DFT results

* quartz (silica) in P3_221, #154, H-Ga pair (H_i–Ga_Si), charge +1, spin 1/2, about C1 symmetry, nucleus: Si with 4 O at 1.58 to 1.70 Å, 1.7 Å from the atom with the most spin: DD-PBE0 on HSE06 geometries (remark: HSE06, which gave the structure, may spread the hole too far) integrated spin magnetization in the atom's Voronoi volume -0.012 electrons